crystal  system  theory  remark  minimum energy thermochemically required for the reaction at 0 K [eV]
the gas-phase dissociative ionization e⁻ + MoOCl3 → MoCl3⁺ + O + 2 e⁻  -  PBE0-D3(BJ)//ωB97X-D3(BJ)  not checked against measurements  14.80
dissociative electron ionisation of an isolated FeBr(CO)4 molecule into FeBr(CO)3⁺, neutral CO and 2 outgoing electrons  -  PBE0-D3(BJ)//ωB97X-D3(BJ)  not checked against measurements  8.87
gas-phase dissociative ionization e⁻ + Ir(iPr-amd)(CO) → Ir(CO) + iPr-amd⁺ (rearranged) + 2 e⁻  iPr-amd: N,N'-diisopropylacetamidinato  ωB97M-V//ωB97X-D3(BJ)  not checked against measurements  9.11
SH⁻ formation from gaseous Zr(SH)2 by electron-induced ion-pair dissociation, leaving Zr(SH)⁺  -  CCSD(T)//ωB97X-D3(BJ)  not checked against measurements; a ground state's spin is unsure  8.26
the gas-phase ion-pair formation e⁻ + ZrCl3(OCH2CF3) → ZrCl2(OCH2CF3)⁺ (rearranged) + Cl⁻ + e⁻  -  B2GP-PLYP-D3(BJ)//ωB97X-D3(BJ)  not checked against measurements  8.33
dissociative electron ionisation of an isolated NbO(OH)3 molecule giving neutral Nb(OH)3, O⁺ and 2 outgoing electrons  -  PBE0-D3(BJ)//ωB97X-D3(BJ)  not checked against measurements; a ground state's spin is unsure  21.69
gas-phase ion-pair formation e⁻ + SiH3(hmds) → SiH3⁻ + hmds⁺ (rearranged) + e⁻  hmds: bis(trimethylsilyl)amido  PBE0-D3(BJ)//ωB97X-D3(BJ)  not checked against measurements  8.69
the gas-phase ion-pair formation e⁻ + GaCl(NEt2) → GaCl⁻ + NEt2⁺ (rearranged) + e⁻  -  B2GP-PLYP-D3(BJ)//ωB97X-D3(BJ)  not checked against measurements  5.82
the gas-phase dissociative electron attachment e⁻ + InCl2(OPh) → InCl2 + OPh⁻  -  r2SCAN-D4//ωB97X-D3(BJ)  not checked against measurements  -0.14
the gas-phase dissociative electron attachment e⁻ + MoCl2Br2 → MoClBr2⁻ + Cl  -  PBE0-D3(BJ)//ωB97X-D3(BJ)  not checked against measurements  0.91
gas-phase dissociative ionization e⁻ + nPr → C2H5⁺ + CH2 + 2 e⁻  parent molecule: propyl radical  ωB97M-V//ωB97X-D3(BJ)  not checked against measurements  12.19
gas-phase dissociative electron attachment e⁻ + Al(OMe) → Al + OCH3⁻  -  B2GP-PLYP-D3(BJ)//ωB97X-D3(BJ)  not checked against measurements  3.55
the gas-phase dissociative ionization e⁻ + B(NMe2)2 → B(NMe2)⁺ + NMe2 + 2 e⁻  -  r2SCAN-D4//ωB97X-D3(BJ)  not checked against measurements  11.44
Cl⁻ production by DEA to gas-phase WCl5(NH2) with WCl4(NH2) as the neutral fragment  -  PBE0-D3(BJ)//ωB97X-D3(BJ)  not checked against measurements  -1.57
gas-phase dissociative electron attachment e⁻ + tBuNH2 → tBu⁻ + NH2  parent molecule: tert-butylamine  ωB97M-V//ωB97X-D3(BJ)  not checked against measurements  3.73
the gas-phase dissociative ionization e⁻ + GaBrI → GaBr⁺ + I + 2 e⁻  -  CCSD(T)//ωB97X-D3(BJ)  not checked against measurements  10.48
gas-phase ion-pair formation e⁻ + InMe2(nPr) → InMe2⁻ + nPr⁺ (rearranged) + e⁻  -  ωB97M-V//ωB97X-D3(BJ)  not checked against measurements  8.41
the gas-phase ion-pair formation e⁻ + SF2Cl → SFCl⁺ + F⁻ + e⁻  -  ωB97M-V//ωB97X-D3(BJ)  not checked against measurements  8.41
the gas-phase ion-pair formation e⁻ + SeCl → Se⁺ + Cl⁻ + e⁻  -  B2GP-PLYP-D3(BJ)//ωB97X-D3(BJ)  not checked against measurements  8.73
dissociative electron ionisation of an isolated SnH2I molecule giving neutral SnHI, H⁺ and 2 outgoing electrons  -  B2GP-PLYP-D3(BJ)//ωB97X-D3(BJ)  not checked against measurements  15.07
dipolar dissociation (DD) channel e⁻ + SF5 → F⁻ + [SF4]⁺ + e⁻ (gas phase)  -  B2GP-PLYP-D3(BJ)//ωB97X-D3(BJ)  not checked against measurements  9.97
SOF⁺ formation from gas-phase SOF2 (e⁻ + SOF2 → SOF⁺ + F + 2e⁻)  -  PBE0-D3(BJ)//ωB97X-D3(BJ)  not checked against measurements  13.84
gas-phase dissociative electron attachment e⁻ + c-Si6H12 → H11Si6⁻ (SMILES [SiH]1[SiH2][SiH2][SiH2][SiH2][SiH2]1) + H  parent molecule: cyclohexasilane  CCSD(T)//ωB97X-D3(BJ)  not checked against measurements  1.18
dissociative electron ionisation of an isolated SbOCl molecule giving neutral SbCl, O⁺ and 2 outgoing electrons  -  PBE0-D3(BJ)//ωB97X-D3(BJ)  not checked against measurements  18.10
the gas-phase ion-pair formation e⁻ + AlH(NMe2)2 → AlH(NMe2)⁺ + NMe2⁻ + e⁻  -  B2GP-PLYP-D3(BJ)//ωB97X-D3(BJ)  not checked against measurements  10.05
the gas-phase ion-pair formation e⁻ + PbBr3 → PbBr2⁺ + Br⁻ + e⁻  -  PBE0-D3(BJ)//ωB97X-D3(BJ)  not checked against measurements  6.94
the gas-phase dissociative ionization e⁻ + SnF2Br → SnF2 + Br⁺ + 2 e⁻  -  CCSD(T)//ωB97X-D3(BJ)  not checked against measurements  12.67
the gas-phase ion-pair formation e⁻ + TaF(NH2) → TaF⁺ + NH2⁻ + e⁻  -  PBE0-D3(BJ)//ωB97X-D3(BJ)  not checked against measurements; a ground state's spin is unsure  11.45
gas-phase dissociative ionization e⁻ + MoCpCl(CO) → MoCp(CO) + Cl⁺ + 2 e⁻  -  r2SCAN-D4//ωB97X-D3(BJ)  not checked against measurements; a ground state's spin is unsure  17.67
gas-phase dissociative ionization e⁻ + Ru(C2Me2)(CO)3 → Ru(C2Me2)(CO)2⁺ (rearranged) + CO + 2 e⁻  C2Me2: 2-butyne  PBE0-D3(BJ)//ωB97X-D3(BJ)  not checked against measurements  8.83
gas-phase dissociative ionization e⁻ + TaCl4(StBu) → TaCl4 + StBu⁺ (rearranged) + 2 e⁻  -  ωB97M-V//ωB97X-D3(BJ)  not checked against measurements  8.89
H⁻ production by DEA to gas-phase GaH3(C2H4) with GaH2(C2H4) as the neutral fragment  -  CCSD(T)//ωB97X-D3(BJ)  not checked against measurements  2.29